First-principles data

| crystal | system | functional | remark | log10 of the uptake rate on Mo(110) over that on SiO2 (150 °C) | log10 of the uptake rate on Mo(110) over that on SiO2 (250 °C) | log10 of the uptake rate on Mo(110) over that on SiO2 (350 °C) |
|---|---|---|---|---|---|---|
| bare molybdenum(110) versus amorphous SiO<sub>2</sub>, OH coverage 4.1 nm⁻² | initial uptake of bis(ethylbenzene)molybdenum after the inhibitor bis(dimethylamino)dimethylsilane (100 Pa; a full layer wherever it stays), precursor partial pressure 10 Pa | transition-state theory on optB88-vdW//r²SCAN+rVV10 (no better than guessing on published processes) | r2SCAN+rVV10 missed its lab check on sticking probabilities; first steps on ideal surfaces, not a film's selectivity; one patch of a glass that a learned potential made; the slab has a lower form; this approach missed its lab check on selectivity; uptake on Mo(110) may be too high; uptake on SiO2 is rough | 12.3 | 9.3 | 7.3 |